{"formula": "orthorhombic TiNb2Pt", "sg": "Ama2", "xc": "HSE06", "calculated Eg [eV]": 0.00}
{"formula": "tetragonal LaFe2Si2", "sg": "I4/mmm", "xc": "PBEsol", "mean atomic volume [Å³ per atom]": 15.7}
{"formula": "cubic NaSrBi", "sg": "F-43m", "xc": "TM", "electron band mass [m0]": 0.13}
{"formula": "trigonal YScAu2Ge2", "sg": "P3m1", "xc": "PBEsol", "mean atomic volume [Å³ per atom]": 19.2}
{"formula": "rhombohedral Zr2VFe3", "sg": "R-3m", "case": "pressure: 8 GPa", "xc": "r2SCAN", "remark": "doubtful", "D(E) averaged from about 0.2 eV below to about 0.2 eV above EF [states/eV per atom]": 0.737, "near-EF spin polarization [%]": 24.62, "largest single-site spin moment (m_max) [μB]": 2.199}
{"formula": "rhombohedral Ge2LaNbO6", "sg": "R3", "xc": "rVV10", "ΔEf [eV/atom]": -2.37}
{"formula": "tetragonal Pb4SSe2Te", "sg": "P4/mmm", "xc": "PET-MAD-S 1.6 (machine-learned potential)", "lowest zone-center optical phonon frequency (negative if imaginary) [cm⁻¹]": -68.91}
{"formula": "tetragonal Cu2HgPbS4", "sg": "I-42m", "case": "+2% (001) biaxial strain", "xc": "PBEsol", "D(E) averaged from about 0.2 eV below to about 0.2 eV above EF [states/eV per atom]": 0.292, "strain energy per atom [meV atom⁻¹]": 3.039, "direction-averaged in-plane stress σip (positive for tension) [GPa]": 1.128}
{"formula": "trigonal KLiGeF6", "sg": "P312", "xc": "r2SCAN", "calculated Eg [eV]": 7.39}
{"formula": "triclinic CdGa2Se3Te", "sg": "P1", "xc": "BEEF-vdW", "electron band mass [m0]": 0.13}
{"formula": "half-Heusler TiFeTe", "xc": "vdW-DF3-opt1", "mean atomic volume [Å³ per atom]": 16.6}
{"formula": "monoclinic Sr2N2Cl", "sg": "C2/c", "case": "cell parameters taken from Ba2N2Cl", "xc": "PBEsol", "remark": "without LO-TO splitting", "maximum zone-center phonon frequency (no LO-TO splitting) [cm⁻¹]": 1241}
{"formula": "Ba2PdLi", "sg": "R3m", "xc": "PBEsol", "remark": "without LO-TO splitting", "maximum zone-center phonon frequency (no LO-TO splitting) [cm⁻¹]": 345}
{"formula": "Ca2NiPtIn4", "sg": "Amm2", "xc": "v2-sregTM", "D(E) averaged from about 0.2 eV below to about 0.2 eV above EF [states/eV per atom]": 0.421}
{"formula": "tetragonal Cu2InGaSe4", "sg": "I-4", "case": "[110] axis strained by +2%, remaining dimensions unchanged", "xc": "HSE06", "calculated smallest direct gap [eV]": 1.013}
{"formula": "rhombohedral Pd2AgB", "sg": "R3m", "xc": "PBEsol", "elastic constant C13 [GPa]": 142.1, "elastic constant C33 [GPa]": 213.6, "elastic constant C44 [GPa]": 48.57, "directionally averaged bare plasma frequency [eV]": 5.885, "Drude plasma frequency for light polarized in the basal plane [eV]": 5.407, "free-carrier plasma energy in the c direction [eV]": 6.742}
{"formula": "tetragonal Lu10CuAu", "sg": "I4/mmm", "case": "uniaxial strain ∥ [001]: +2.4%", "xc": "r2SCAN", "mean transverse strain ε_trans [%]": -0.634}
{"formula": "cubic La2Rh6BC", "sg": "Fm-3m", "xc": "r2SCAN", "mean atomic volume [Å³ per atom]": 15.3}
{"formula": "K3RbSeTe", "sg": "R3m", "xc": "LDA", "ΔH_mix relative to Rb4SeTe (R-3m) and K4SeTe (R-3m) [meV atom⁻¹]": 0.521}
{"formula": "orthorhombic CrMo2Pt6Zn3", "sg": "Cmmm", "xc": "r2SCAN", "remark": "not the ground state; without LO-TO splitting", "maximum zone-center phonon frequency (no LO-TO splitting) [cm⁻¹]": 241}
{"formula": "L12 FePt3", "case": "+1.6% (001) biaxial strain, out-of-plane dimension fixed", "xc": "PET-OMat-S (machine-learned potential)", "remark": "not the ground state", "strain energy per atom [meV atom⁻¹]": 10.50, "direction-averaged in-plane stress σip (positive for tension) [GPa]": 6.946}
{"formula": "hexagonal Au3Ag3Al2", "sg": "P-62m", "xc": "r2SCAN", "a-axis lattice constant [Å]": 7.345, "D_calc [g/cc]": 11.90, "average nearest-neighbour interatomic distance [Å]": 2.752}
{"formula": "cubic Cd4LaY", "sg": "F-43m", "case": "cell parameters taken from Mg4LaY", "xc": "rSCAN", "calculated Eg [eV]": 0.00}
{"formula": "rhombohedral Ga3AlBP5", "sg": "R3m", "xc": "PBEsol", "lowest zone-center optical phonon frequency (negative if imaginary) [cm⁻¹]": 60.22}
{"formula": "rhombohedral ordered Ba0.8Sr0.2Te", "sg": "R-3m", "case": "uniaxial strain ∥ [0001]: +3.6%", "xc": "B3PW91", "calculated smallest direct gap [eV]": 3.190}
{"formula": "Na2AcLaSe4", "sg": "P2/m", "xc": "r2SCAN", "remark": "doubtful", "electron band mass [m0]": 0.59}
{"formula": "tetragonal AgScS2", "sg": "P-4m2", "xc": "BEEF-vdW", "mean atomic volume [Å³ per atom]": 25.1}
{"formula": "rhombohedral ZnAlPSe", "sg": "R3m", "case": "+2.4% (0001) biaxial strain", "xc": "r2SCAN", "mean atomic volume [Å³ per atom]": 22.2}
{"formula": "rhombohedral ordered InSe0.75S0.25", "sg": "R3m", "case": "pressure: 1.5 GPa", "xc": "r2SCAN+D4", "mean atomic volume [Å³ per atom]": 27.6}
{"formula": "trigonal ordered Ga0.625Al0.375P", "sg": "P3m1", "case": "cell parameters taken from Ga5Al3As8", "xc": "HSE06", "calculated Eg [eV]": 2.00}
{"formula": "Cu2IrZn", "sg": "P4/mmm", "xc": "PET-OMAD-S (machine-learned potential)", "ΔEf [eV/atom]": -0.09}
{"formula": "monoclinic CsKAuP", "sg": "P21/m", "case": "pressure: 2 GPa", "xc": "r2SCAN+D4", "remark": "doubtful", "average high-frequency dielectric constant": 6.661, "directionally averaged long-wavelength refractive index": 2.581}